Compound	System	Method	Result
the first transition state in the aqueous cleavage of the Si-O bond of Si(CF3)(OH)2-OSiH3 (a cluster model of a low-k film or a silane's monolayer) by water	3 further explicit waters, in pure water, associative path; at this point: Si-O forms	ωB97M-V/SMD//B3LYP-D4	Wiberg bond index of the Si–O bond to the leaving group 0.70; partial charge on the central Si from IAO population analysis 1.76 e; intrinsic atomic orbital (IAO) charge of the departing oxygen -1.02 e; Wiberg bond index (WBI) for the incipient Si–O bond 0.19
second transition state for Si–O bond cleavage in Si(OH)<sub>2</sub>F-OSiH<sub>3</sub> (SiO<sub>2</sub> cluster model) by HF in aqueous solution	2 further explicit waters, etchant at 1 mol/L, associative path; at this point: H transfer	ωB97M-V/SMD//B3LYP-D4	Wiberg bond index of the Si–O bond to the leaving group 0.45; partial charge on the central Si from IAO population analysis 1.97 e; intrinsic atomic orbital (IAO) charge of the departing oxygen -0.92 e
first transition state in the aqueous cleavage of the Si-O bond of Si(OSiH3)2(OH)-OH (a cluster model of SiO2) by HF with H3PO4	3 further explicit waters, etchant at 1 mol/L, its parts already together, associative path; at this point: Si-F forms and H transfer	ωB97M-V/SMD//B3LYP-D4	Wiberg bond index of the Si–O bond to the leaving group 0.72; partial charge on the central Si from IAO population analysis 1.90 e; intrinsic atomic orbital (IAO) charge of the departing oxygen -0.87 e; Wiberg bond index (WBI) for the incipient Si–F bond 0.21
second transition state for Si–O bond breaking in SiO<sub>2</sub> wet etching by aqueous F⁻ (cluster model Si(OH)<sub>2</sub>F-OSi(OH)<sub>3</sub>)	no further explicit waters, etchant at 1 mol/L, associative path; at this point: Si-O breaks and H transfer	ωB97M-V/SMD//B3LYP-D4	Wiberg bond index of the Si–O bond to the leaving group 0.15; partial charge on the central Si from IAO population analysis 2.02 e; intrinsic atomic orbital (IAO) charge of the departing oxygen -1.13 e
intermediate in the aqueous cleavage of the Si-O bond of Si(CH3)(OH)2-OSiH3 (a cluster model of a low-k organosilicate) by water	6 further explicit waters, in pure water, associative path; at this point: adduct	ωB97M-V/SMD//B3LYP-D4	Wiberg bond index of the Si–O bond to the leaving group 0.46; partial charge on the central Si from IAO population analysis 1.77 e; intrinsic atomic orbital (IAO) charge of the departing oxygen -1.01 e
first transition state in the aqueous cleavage of the Si-O bond of SiF-O at a corner of the cage Si4O6, whose other corners bear H (a cluster model of SiO2) by water (helped by H3PO4)	3 further explicit waters, etchant at 1 mol/L, associative path; at this point: Si-O forms	ωB97M-V/SMD//B3LYP-D4	Wiberg bond index of the Si–O bond to the leaving group 0.70; partial charge on the central Si from IAO population analysis 1.97 e; intrinsic atomic orbital (IAO) charge of the departing oxygen -1.01 e; Wiberg bond index (WBI) for the incipient Si–O bond 0.14
transition state 2 of the aqueous H<sub>3</sub>O⁺ acid hydrolysis cleaving Si-O in Si(OH)<sub>3</sub>-OSi(OH)<sub>2</sub>F, a cluster representing SiO<sub>2</sub>	3 further explicit waters, etchant at 1 mol/L, associative path; at this point: 2 H transfers	ωB97M-V/SMD//B3LYP-D4	Wiberg bond index of the Si–O bond to the leaving group 0.45; partial charge on the central Si from IAO population analysis 1.89 e; intrinsic atomic orbital (IAO) charge of the departing oxygen -0.92 e
the second intermediate in the aqueous cleavage of the Si-O bond of SiH2(GeH3)-OH (a cluster model of SiGe) by HF2⁻	3 further explicit waters, etchant at 1 mol/L, associative path; at this point: adduct	ωB97M-V/SMD//B3LYP-D4	Wiberg bond index of the Si–O bond to the leaving group 0.33; partial charge on the central Si from IAO population analysis 0.95 e; intrinsic atomic orbital (IAO) charge of the departing oxygen -0.75 e; WBI of the newly formed Si–F bond 0.46
transition state in the aqueous cleavage of the Si-O bond of Si(CH3)2(OH)-OH (a cluster model of a low-k organosilicate) by water (helped by H3PO4)	3 further explicit waters, etchant at 1 mol/L, direct path with no adduct; at this point: Si-O forms, Si-O breaks and H transfer	ωB97M-V/SMD//B3LYP-D4	Wiberg bond index of the Si–O bond to the leaving group 0.43; partial charge on the central Si from IAO population analysis 1.67 e; intrinsic atomic orbital (IAO) charge of the departing oxygen -0.71 e; Wiberg bond index (WBI) for the incipient Si–O bond 0.18
second transition state for hydrolysis of the Si–O bond in the SiO<sub>2</sub> cluster model Si(OSiH<sub>3</sub>)(OH)<sub>2</sub>-OSiH<sub>3</sub> in water	6 further explicit waters, in pure water, associative path; at this point: H transfer	ωB97M-V/SMD//B3LYP-D4	Wiberg bond index of the Si–O bond to the leaving group 0.41; partial charge on the central Si from IAO population analysis 1.87 e; intrinsic atomic orbital (IAO) charge of the departing oxygen -0.90 e
second transition state for Si–O bond cleavage in SiF<sub>3</sub>-OSi(OH)<sub>3</sub> (SiO<sub>2</sub> cluster model) by H<sub>3</sub>PO<sub>4</sub> in aqueous solution	2 further explicit waters, etchant at 1 mol/L, associative path; at this point: Si-O forms	ωB97M-V/SMD//B3LYP-D4	Wiberg bond index of the Si–O bond to the leaving group 0.62; partial charge on the central Si from IAO population analysis 2.00 e; intrinsic atomic orbital (IAO) charge of the departing oxygen -1.03 e; Wiberg bond index (WBI) for the incipient Si–O bond 0.09
intermediate minimum on the reaction profile for Si–O scission by HF<sub>2</sub>⁻ in the water-solvated SiO<sub>2</sub> model cluster Si(OH)<sub>2</sub>F-OSiH<sub>3</sub>	1 further explicit water, etchant at 1 mol/L, associative path; at this point: adduct	ωB97M-V/SMD//B3LYP-D4	Wiberg bond index of the Si–O bond to the leaving group 0.67; partial charge on the central Si from IAO population analysis 1.95 e; intrinsic atomic orbital (IAO) charge of the departing oxygen -1.03 e
the second transition state in the aqueous cleavage of the Si-O bond of Si(CH2CH2CF3)(OH)2-OSiH3 (a cluster model of a low-k film or a silane's monolayer) by water (helped by H3PO4)	3 further explicit waters, etchant at 1 mol/L, associative path; at this point: H transfer	ωB97M-V/SMD//B3LYP-D4	Wiberg bond index of the Si–O bond to the leaving group 0.51; partial charge on the central Si from IAO population analysis 1.76 e; intrinsic atomic orbital (IAO) charge of the departing oxygen -0.99 e
intermediate in the aqueous cleavage of the Si-O bond of Si(OH)2-O in the ring Si(OH)2O(SiH2O)4 (a cluster model of SiO2) by HO2⁻ (keeping its O-O bond)	3 further explicit waters, etchant at 1 mol/L, associative path; at this point: adduct	ωB97M-V/SMD//B3LYP-D4	Wiberg bond index of the Si–O bond to the leaving group 0.62; partial charge on the central Si from IAO population analysis 1.84 e; intrinsic atomic orbital (IAO) charge of the departing oxygen -1.02 e
second intermediate in the aqueous cleavage of the Si-O bond of Si(OH)3-OB(OH)2 (a cluster model of borosilicate glass) by HF2⁻ with NH4⁺	3 further explicit waters, etchant at 1 mol/L, its parts already together, associative path; at this point: adduct	ωB97M-V/SMD//B3LYP-D4	Wiberg bond index of the Si–O bond to the leaving group 0.32; partial charge on the central Si from IAO population analysis 1.94 e; intrinsic atomic orbital (IAO) charge of the departing oxygen -0.73 e; WBI of the newly formed Si–F bond 0.54
first intermediate in the aqueous cleavage of the Si-O bond of Si(OH)2F-OH by HF with HCl	3 further explicit waters, etchant at 1 mol/L, its parts already together, associative path; at this point: adduct	ωB97M-V/SMD//B3LYP-D4	Wiberg bond index of the Si–O bond to the leaving group 0.64; partial charge on the central Si from IAO population analysis 1.97 e; intrinsic atomic orbital (IAO) charge of the departing oxygen -0.85 e